When B bound to the Si vacancy in hexagonal Pd2Si [#189] (lowest in energy of the symmetry-distinct Si sites, B–Pd coordination number 9) is calculated with DFT-r2SCAN, the shortest B-Pd distance is 2.31 Å and the distance of B from the nearest ideal Si site (a vacated one) is 0.00 Å.